Simulation summary

Compound	Symmetry	Case	Theory	DOS within ~0.2 eV of E_F [states/eV per atom]
Si5CGe4	Cm	(010) face, t_film = 5.6 Å	PBEsol	0.225